First-principles data

Compound  System  Theory  Remark  ΔBE Cl 2p3/2 vs. gaseous TaCl5 reference averaged over 5 Cl atoms bonded to Ta [eV]
hydroxylated monoclinic HfO2(001), with 7.6 bridging OH per nm²  Cl atom (in Cl4Ta; bonded to Ta; one of 2 alike) of the adsorbed product of the step O-H* + TaCl5 → O-TaCl4* + HCl, coverage 0.95 per nm²  HSE06 ΔSCF on r2SCAN+rVV10 geometries  not checked against measurements; the product may have lower forms  -2.12